Within HSE06, Si on C's site near the interface of SiO2 on 4H-SiC(11-20) (2.0 Å into the 4H-SiC from interface 1, at a site bonded to 4 Si) (remark: one site in one model; shallow levels aren't counted; includes a wider rearrangement of the stack) is found to have a lowest-formation-energy charge state with the Fermi level at the valence band edge of 4H-SiC of 2 e and an equilibrium charge state at EF = EC in 4H-SiC of 0.00 e.